DFT results

We ran RPBE on V_Zr× in monoclinic HZO (HfZrO4) (P21/m) (24-atom supercell, referenced to the pure elements) (remark: doubtful: it includes the strain energy of another functional's geometry) and found that its E_form is 15.51 eV.

We ran SevenNet-0 (machine-learned potential) on V_O× (site 2 of 5) in monoclinic Bi2Se3O10 (C2/c) (30-atom supercell, referenced to the pure elements) and found that its E_form is 0.58 eV.

When V_O× (site 6 of 6) in monoclinic titanium orthosilicate (TiSiO4) (P2) (36-atom supercell, referenced to the pure elements) is calculated with PBE, the E_form is 5.38 eV.

When a neutral Nb vacancy in NbSF2 (P4/mmm) (32-atom cell, from the pure elements) is calculated with PET-MAD-S 1.6 (machine-learned potential), the E_form is 0.89 eV.

We ran r2SCAN on V_In× in rhombohedral AlGa2InO6 (R3) (40-atom supercell, referenced to the pure elements) (remark: doubtful: it includes the strain energy of another functional's geometry) and found that its E_form is 8.46 eV.

When V_Si× (site 2 of 2) in tetragonal GeSi5N8 (I-4) (28-atom supercell, referenced to the pure elements) is calculated with PBE, the E_form is 9.75 eV.

We ran PBEsol on V_Hf× in hexagonal Zr4Hf (P-6m2) (in the hafnium-rich limit, using a cell of 40 atoms) (remark: doubtful) and found that its E_form is 2.48 eV.

We ran r2SCAN on a neutral Ti-on-Hf antisite in Ti2HfCN2 (I4/mmm) (30-atom cell, from the pure elements) and found that its E_form is -0.31 eV.

We ran MACE-MPA-0 (machine-learned potential) on Bi_Sb× in trigonal In3SbBi2 (P3m1) (24-atom supercell, referenced to the pure elements) and found that its E_form is 0.26 eV.

When a neutral N vacancy (next to 4 Hf, 1 Nb and 1 Ti) in HfTiNbN3 (I4mm) (30-atom cell, from the pure elements) is calculated with WC (remark: doubtful: it includes the strain energy of another functional's geometry), the E_form is 3.68 eV.

We ran MACE-MPA-0 (machine-learned potential) on a neutral Co vacancy in CoAgAs4 (P21/c) (24-atom cell, from the pure elements) and found that its E_form is 1.70 eV.

We ran PBEsol on W_Mo× in tetragonal MoWO6 (P4cc) (32-atom supercell, referenced to the pure elements) (remark: doubtful: the cell's symmetry or starting geometry may have kept it from a lower structure) and found that its E_form is -0.77 eV.

When V_Hf× in tetragonal hafnium silicon telluride (HfSiTe) (P4/nmm) (24-atom supercell, referenced to the pure elements) is calculated with r²SCAN+rVV10 (remark: doubtful: it includes the strain energy of another functional's geometry), the E_form is 4.59 eV.

When V_Li× (10-fold site) in tetragonal Li6O2ClBr (P4/mmm) (30-atom supercell, referenced to the pure elements) is calculated with MACE-MPA-0 (machine-learned potential), the E_form is 2.85 eV.

When V_Al× (site 2 of 3) in rhombohedral alumina (Al2O3) (R-3) (in the aluminum-rich limit, using a cell of 40 atoms) is calculated with SCAN (remark: doubtful: it includes the strain energy of another functional's geometry), the E_form is 13.71 eV.

When V_Ge× in rutile germanium dioxide (P42/mnm) (in the oxygen-rich limit, using a cell of 48 atoms) is calculated with PW91 (remark: doubtful: it includes the strain energy of another functional's geometry), the E_form is 6.43 eV.